MACE-MPA-0 (machine-learned potential) run on Ge5Si3 (space group R3m) finished: enthalpy of formation = 0.0 eV atom⁻¹
HSE run on Sc2GaN3 (scandium gallium nitride) (space group P3m1, trigonal) finished: enthalpy of formation = -1.3 eV atom⁻¹
mBEEF run on Na2In3Br4Cl (space group C2/m, monoclinic) (remark: doubtful: it includes the strain energy of another functional's geometry) finished: enthalpy of formation = -1.2 eV atom⁻¹
SevenNet-0 (machine-learned potential) run on CaY2InN (space group P4/mmm) finished: enthalpy of formation = -1.0 eV atom⁻¹
r2SCAN+D3(BJ) run on In2Al2PSb3 (space group R3m) finished: enthalpy of formation = -0.2 eV atom⁻¹
GGA-PBEsol run on ScIn3Te6 (space group R3) finished: enthalpy of formation = -0.4 eV atom⁻¹
SevenNet-l3i5 (machine-learned potential) run on intermetallic VPd3 (space group Pm-3m, cubic) finished: enthalpy of formation = -0.2 eV atom⁻¹
vdW-DF-cx run on ordered In0.5Ga0.5S0.5Se0.5 (space group R3m, rhombohedral) finished: enthalpy of formation = -0.6 eV atom⁻¹
r2SCAN-L run on GeZr2C3 (space group P3m1) finished: enthalpy of formation = -0.1 eV atom⁻¹
BLYP run on intermetallic TaNbWRu3 (space group Pm, monoclinic) (remark: doubtful: it includes the strain energy of another functional's geometry) finished: enthalpy of formation = -0.1 eV atom⁻¹
LDA run on V4PdSi5 (vanadium palladium silicide) (space group P4/mmm, tetragonal) (remark: doubtful: it includes the strain energy of another functional's geometry) finished: enthalpy of formation = -0.3 eV atom⁻¹
PET-OMAD-S (machine-learned potential) run on Ga3BNSb3 (space group Amm2, orthorhombic) finished: enthalpy of formation = 0.1 eV atom⁻¹
GGA-PBEsol run on Be2RuH6 (beryllium ruthenium hydride) (space group Fm-3m, cubic) finished: enthalpy of formation = 0.0 eV atom⁻¹
MS-PBEl run on TiMo2RuN2 (titanium molybdenum ruthenium nitride) (space group Imm2, orthorhombic) (remark: doubtful: it includes the strain energy of another functional's geometry) finished: enthalpy of formation = -0.4 eV atom⁻¹
LDA run on SnGeSi4 (space group P3m1) finished: enthalpy of formation = 0.1 eV atom⁻¹
HSE run on AlGa2NAs2 (space group Imm2) finished: enthalpy of formation = -0.4 eV atom⁻¹